DFT results

In$_3$TlI$_3$Br (space group Pm)
functional: HSE06
calculated smallest direct gap: 1.86 eV

Re$_2$MoCs$_4$O$_{12}$ (space group I$\bar{4}$2d)
functional: HSE06
calculated smallest direct gap: 5.00 eV